With transition-state theory on r2SCAN+rVV10 (no better than guessing on published processes), we obtain for the initial uptake of trimethylaluminium after the inhibitor acetic acid (100 Pa; a full layer wherever it stays) on clean Cu(111) vs. amorphous SiO2 with 4.1 OH/nm² (gas-phase precursor at a pressure of 10 Pa) (remark: this method missed its lab check on sticking probabilities; first steps on ideal surfaces, not a film's selectivity; one patch of a glass that a learned potential made; the slab has a lower form; this approach missed its lab check on selectivity; uptake on Cu(111) is rough; uptake on SiO2 may be too low) a log10 of the uptake rate ratio of Cu(111) to SiO2 at 250 °C of 0.6.